First-principles data

## transformation of surface-bound Hf(NH3)Br into surface-bound Hf(HBr)(NH2) on the hafnium/nitrogen-terminated (100) face of HfN
harmonic transition-state theory on rev-vdW-DF2 results
remark: this method missed its lab check on barriers; the path's real top is probably higher; only an estimate, as no saddle converged; a reactant or product has no intact minimum
200 °C forward rate constant, log10(k/s⁻¹): -3.8
300 °C forward rate constant, log10(k/s⁻¹): -0.9
400 °C forward rate constant, log10(k/s⁻¹): 1.1

## Si dangling bond (backed by two O and one Si) with added O near the interface of SiO2 on Si(001) (model 2), in the amorphous SiO2, 0.9 Å away from interface 1
HISS results
remark: one site in one model; a nearby site is lower; a lower state of another sort isn't counted; the site was built around H, so may be tight; a lower structure may be missing; the passivant also bonds to other atoms; not checked against measurements
binding energy of O relative to a free O atom (positive if bound), charge state 0 before and after binding: 6.75 eV
binding energy of O relative to a free O atom (positive if bound), charge state -1 before and after binding: 7.13 eV

## non-crystalline In-Ga oxide of metal composition In:Ga = 2:1, In atom (bonded to 6 O; 3.63 Å from the defect) at interstitial H (charge +1; as a hydroxyl; nearest metals In at 2.5 Å, In at 2.6 Å, Ga at 2.6 Å, In at 3.0 Å and In at 3.3 Å)
r²SCAN results
remark: such values missed their lab check, which had only other elements; a learned potential made the glass
C_Q (e²qQ/h) of ¹¹⁵In: -194 MHz
EFG tensor asymmetry: 0.26

## O vacancy near the interface of amorphous Al2O3 on one-layer WSe2, d = 5.5 Å from interface 2 into a-Al2O3, local coordination 3 × Al
HSE06+D3(BJ) results
remark: one site in one model; shallow levels aren't counted; includes a wider rearrangement of the stack; a lower structure may be missing
stable charge state with the Fermi level at the VBM of monolayer WSe2: 2 e
stable charge state with the Fermi level at the conduction band minimum of monolayer WSe2: 0.00 e

## CH2CHCH2* → CH2CCH2* + H* step on Ni-terminated δ-Ni2Si(100), indexed with b < a < c, at an Cl precoverage of 1.9 nm⁻², simulation cell of 1.05 nm² in the surface plane
harmonic transition-state theory on r2SCAN+rVV10//rev-vdW-DF2 results
remark: the same calculation in rev-vdW-DF2 missed its lab check on clean surfaces' barriers; the layer rearranges into a higher form than its reference, and a lower one may exist
log10 of the site-normalized backward rate constant in s⁻¹ at unit coverages, 300 °C: 10.5

## monoclinic zirconium(IV) oxide, germanium–lanthanum complex (Ge_Zr–La_Zr), charge 0, spin 1/2, about C1 symmetry, nucleus: O with 3 Zr at 2.06 to 2.14 Å, 2.7 Å from the atom with the most spin
HSE06 results
remark: a lower, rearranged state exists
oxygen-17 hyperfine interaction tensor eigenvalue closest to zero: -1.07 MHz
intermediate-magnitude principal value of the ¹⁷O hyperfine tensor: -1.23 MHz
largest-magnitude principal value of the ¹⁷O hyperfine tensor: -12.3 MHz
core spin-polarisation contribution to A_iso(¹⁷O): 2.93 MHz

## tetragonal Mo2N (dimolybdenum nitride) (No. 141), isolated [100] nanowire with a diameter of 0.93 nm, made, 24 atoms per unit cell, composition Mo16N8
r²SCAN results
remark: not checked against measurements
energy per atom relative to the bulk crystal at 0 K: 0.753 eV/atom
energy relative to bulk, normalised to the nominal surface area (T = 0 K): 2.34 J/m²

## 4H-SiC (P63mc), B on C's site next to Ge on Si's site, 4H polytype, charge 0, spin 1/2, on the hexagonal site of Si and the quasi-cubic site of C, about C1 symmetry
PBEsol on HSE06 geometries results
spin population summed over all B atoms: 0.23 electrons
spin population summed over all C atoms: 0.58 electrons
spin population summed over all Ge atoms: 0.05 electrons
spin population summed over all Si atoms: 0.14 electrons

## non-crystalline In-Ga oxide of metal composition In:Ga = 3:1, H atom (neighbours In at 1.87 Å (which has 5 O), In at 1.92 Å (5 O); nearest O at 2.31 and 2.58 Å) at an O vacancy with one H 3.2 Å away (charge 0; as H on metal; the missing O was bonded to 4 In; the metals nearest to the vacant site are In at 1.9 Å, In at 2.0 Å, In at 2.4 Å, In at 3.8 Å and In at 3.8 Å)
r²SCAN results
remark: a learned potential made the glass; it may ionize in a larger cell; this form is never the stable one in HSE06
s contribution to the local spin moment in the PAW sphere: 0.007 electrons

## aqueous-phase hydrolysis of the Sn-O linkage by water in the Sn(OH)3-OSn(OH)3 cluster representing SnO2, microsolvated by 6 additional waters, hydrolysis in pure water
PBE0-D3(BJ)/SMD//B3LYP-D4 results
remark: this method missed its lab check; includes the metal's uptake of water; the metal may hold too few waters; forms with a further bridge, which can be much lower, were left out
Gibbs free energy of activation for Sn–O bond cleavage at 25 °C relative to the separated reactants: -50.4 kJ mol⁻¹
G_rel of the product complex (25 °C, reference: infinitely separated reactants): -78.3 kJ mol⁻¹

## p(2×2) asymmetric-dimer reconstruction of clean Si(100), N atom (in C12H29N3Ta; bonded to 2 C and Ta; one of 2 alike) of reacted Ta(NtBu)(NEt2)3 (split into C12H29N3Ta (on Si) and C4H10N (on Si)), at a coverage of 0.42/nm²
PBEsol ΔSCF on r2SCAN+rVV10 geometries results
remark: its lab check passed, but had no case like this; other products may be lower
N 1s binding energy (referenced to the vacuum level of the adsorbate-free surface, calibrated to one measured line): 403.72 eV

## Cl on an Al site at the metastable structure of the coincident-site interface of θ-CuAl2(001) (Al termination) with WC-type TaN(0001) (N termination), interfacial solute density of one atom per 1.08 nm², 3:15 surface cells in coincidence at 15°, TaN side strained by 0.1% and -3.7%
r²SCAN results
remark: not checked against measurements; an idealized interface, with no sites tried inside the TaN; the clean interface may be only metastable; may depend strongly on the coverage; a lower structure may exist; the fracture surfaces are metastable; a lower, rearranged form isn't counted; the conductor would break within itself first
surface segregation energy of a substitutional solute from bulk CuAl2 onto the CuAl2 fracture surface (< 0 when bound): -3.58 eV